Computed values

compound & space group & case & method & result \\
\hline
Zr4GeTe5 (001) & C2/m, No. 12 & - & r²SCAN+rVV10 & surface energy 0.51 J/m2 \\
Zr2Ni3 & Fdd2 & (110) surface, no spin & r²SCAN & work function 3.09 eV \\